Calculated properties

- LuBi2O4I (P4/mmm, no. 123), point defect Yb_Lu, 1-in-4 replacement: GGA-PBEsol (remark: 4f levels left out) calculated widest gap near the Fermi level 1.511 eV, calculated gap between filled and empty levels 0.000 eV